First-principles data

isolated Ru atom on Cu(100) precovered with 1/4 monolayer of N | DFT (PBEsol) (remark: the same calculation in r2SCAN+rVV10 missed its lab check on metal adatoms; the added element's arrangement is assumed) | atomic adsorption energy with respect to the isolated atom (negative means binding): -5.580 eV
single copper adatom on Ru(0001) whose surface layer is a quarter Zn | DFT (PBEsol) (remark: the same calculation in r2SCAN+rVV10 missed its lab check on metal adatoms; the added element's arrangement is assumed) | atomic adsorption energy with respect to the isolated atom (negative means binding): -3.556 eV
single ruthenium adatom on W(110) whose surface layer is a quarter Al | r²SCAN+rVV10 (remark: this method missed its lab check on metal adatoms; the added element's arrangement is assumed) | atomic adsorption energy with respect to the isolated atom (negative means binding): -6.302 eV